We ran HSE06 on the C interstitial near the Al2O3/4H-SiC(0001) interface (3.6 Å into the 4H-SiC from interface 2, the C face, (000-1), of 4H-SiC against Al2O3, bonded to 1 C + 3 Si at charge +2, bonded to 1 C + 3 Si at charge -2) (remark: one site in one model; a metastable level; includes a wider rearrangement of the stack; not converged with the cell's size; this method missed its lab check) and found that its (+2/+1) charge transition level above the VBM of 4H-SiC is 1.27 eV, its thermodynamic charge-transition level ε(+2/+1) below the conduction-band minimum of 4H-SiC is 1.86 eV, its ε(+2/+1) − E_VBM, a-Al2O3 is 3.79 eV, its trap level (+2/+1) below EC of a-Al2O3 is 1.64 eV, its (+1/0) charge transition level above the VBM of 4H-SiC is 0.87 eV and its thermodynamic charge-transition level ε(+1/0) below the conduction-band minimum of 4H-SiC is 2.27 eV.
When an O vacancy close to the interface of polar 4H-SiC surfaces with nitrided SiO2 (defect 2.0 Å deep in amorphous SiO2 from interface no. 1, nitridated SiO2 on the Si face of (0001) 4H-SiC, at a site bound to 2 Si) is calculated with HSE06 (remark: one site in one model; the carrier is trapped on other atoms nearby; its rebonding leaves an atom further out short of a bond; this method missed its lab check), the (+2/+1) charge transition level above the VBM of 4H-SiC is 1.34 eV, the thermodynamic charge-transition level ε(+2/+1) below the conduction-band minimum of 4H-SiC is 1.80 eV, the ε(+2/+1) − E_VBM, a-SiO2 is 3.88 eV, the trap level (+2/+1) below EC of a-SiO2 is 3.59 eV, the (+1/0) charge transition level above the VBM of 4H-SiC is 2.23 eV and the thermodynamic charge-transition level ε(+1/0) below the conduction-band minimum of 4H-SiC is 0.90 eV.